PET-OMat-S (machine-learned potential) predicts that the (101) surface of FeCu4Al5 (space group P4/mmm) (8.6 Å film) has a surface formation energy of 1.58 J/m².
MS2 gives BeNaRbF<sub>4</sub> (space group P6<sub>3</sub>, no. 173) a formation energy per atom of -3.02 eV atom⁻¹.
DFT (r2SCAN) predicts that PbSnSi<sub>3</sub>Ge<sub>5</sub> (space group Cm, no. 8) has a V/N of 24.4 Å^3/atom.
HSE06@PBE predicts that Zn<sub>3</sub>Be<sub>3</sub>S<sub>4</sub>Se<sub>2</sub>(010) (space group Cm, no. 8) (slab thickness = 16.8 Å) has an ionization energy of 6.78 eV.
DFT (PBEsol) predicts that full-Heusler AlCo<sub>2</sub>Cr has a magnetization M of 0.75 μB/atom. When it is measured, the saturation moment per atom is 0.388 μB (ground state).
optB88-vdW gives a film with its surfaces parallel to the (11-20) planes of BAlN<sub>2</sub> (~9 Å thick, indexed on the ordered crystal's axes, outermost Al replaced by Sc) an electron affinity of 1.03 eV.
DFT (PBE) gives NiCoSi<sub>4</sub>(101) (space group P4/mmm, no. 123) (slab thickness = 12.3 Å) a work function of 4.88 eV.
DFT (PBE) predicts that titanium(IV) oxide-II(010) (space group Pbcn, no. 60) (slab thickness = 11.0 Å) (remark: doubtful: it includes the strain energy of another functional's geometry) has a surface formation energy of 0.80 J/m². In experiments on TiO2 (rutile, P42/mnm), the mean surface energy is 2.2 J/m² (surface enthalpy).